DFT results

crystal  space group  case  method  density of electronic states g(E) within roughly 0.2 eV on either side of the Fermi level [states/eV per atom]
Au₂In₃Sn  R3̄m, #166  (101̄1) surface plane, 4.0 Å thick  r2SCAN meta-GGA  0.560